monoclinic hafnium oxide, niobium-for-hafnium substitution paired with a sulfur-for-oxygen substitution, charge 0, spin 1/2, on the O site with 3 Hf at a mean 2.08 Å, about C1 symmetry, nucleus: S with 1 Nb at 2.31 Å and 2 Hf at 2.38 to 2.53 Å, part of the defect, 2.31 Å from the atom with the most spin by r2SCAN on HSE06 geometries => ∫(ρ↑ − ρ↓) dV over the atom's Voronoi cell 0.029 electrons
β-silicon carbide, beryllium-for-silicon substitution, 3C polytype, charge -1, spin 1/2, about C3v symmetry, nucleus: Si with 4 C at 1.88 to 1.89 Å, 4.64 Å from the atom with the most spin, mean of 3 alike by r2SCAN on HSE06 geometries => ∫(ρ↑ − ρ↓) dV over the atom's Voronoi cell 0.005 electrons
ordered Hf0.5Zr0.5O2 (Pc), tantalum-for-hafnium substitution, polar orthorhombic phase, Hf and Zr in alternate (001) planes, charge -2, spin 1/2, about C1 symmetry, nucleus: Ta with 6 O at 2.06 to 2.36 Å, part of the defect and with the most spin by r2SCAN on HSE06 geometries (remark: this charge is never the stable one) => ∫(ρ↑ − ρ↓) dV over the atom's Voronoi cell 0.572 electrons
diamond cubic Si (Fd-3m), Zn on Si's site next to interstitial Ni, charge -1, spin 1/2, about Cs symmetry, nucleus: Si with 1 Ni at 2.32 Å, 3 Si at 2.33 to 2.36 Å and 1 Zn at 2.52 Å, 2.32 Å from the atom with the most spin, mean of 2 alike by r2SCAN on HSE06 geometries => ∫(ρ↑ − ρ↓) dV over the atom's Voronoi cell 0.127 electrons
rutile tin dioxide (P4_2/mnm), niobium-for-tin substitution paired with a zinc-for-tin substitution, charge 0, spin 1/2, about Cs symmetry, nucleus: Sn with 6 O at 2.00 to 2.17 Å, 2.17 Å from the atom with the most spin by r2SCAN on HSE06 geometries => ∫(ρ↑ − ρ↓) dV over the atom's Voronoi cell -0.007 electrons
w-aluminum nitride, boron-for-aluminum substitution paired with a nitrogen-site vacancy, charge +2, spin 1/2, about Cs symmetry, nucleus: Al with 4 N at 1.88 to 1.91 Å, 3.0 Å from the atom with the most spin, mean of 2 alike by DD-PBE0 on HSE06 geometries => ∫(ρ↑ − ρ↓) dV over the atom's Voronoi cell 0.005 electrons
hafnium silicate (I4_1/amd), antisite silicon on the hafnium sublattice paired with antisite silicon on the hafnium sublattice, charge +3, spin 3/2, about C1 symmetry, nucleus: Si with 4 O at 1.60 to 1.70 Å, 1.7 Å from the atom with the most spin by r2SCAN on HSE06 geometries => ∫(ρ↑ − ρ↓) dV over the atom's Voronoi cell -0.010 electrons
monoclinic ZrO2 (P21/c), Ti on Zr's site next to interstitial O, charge +1, spin 1/2, about C1 symmetry, nucleus: O with 1 O at 1.35 Å and 3 Zr at 2.20 to 2.78 Å, part of the defect and with the most spin by r2SCAN on HSE06 geometries => ∫(ρ↑ − ρ↓) dV over the atom's Voronoi cell 0.497 electrons
cubic gallium arsenide, antisite gallium on the arsenic sublattice paired with antisite gallium on the arsenic sublattice, charge +1, spin 1/2, about Cs symmetry, nucleus: Ga with 3 As at 2.44 to 2.46 Å and 1 Ga at 2.56 Å, 2.56 Å from the atom with the most spin, mean of 2 alike by DFT-HSE06 (remark: the ground state is unsure) => ∫(ρ↑ − ρ↓) dV over the atom's Voronoi cell 0.143 electrons, s contribution to the site's PAW-sphere spin magnetisation 0.013 electrons, net p-electron spin within the atom's projector augmented-wave sphere 0.104 electrons, d contribution to the site's PAW-sphere spin magnetisation 0.011 electrons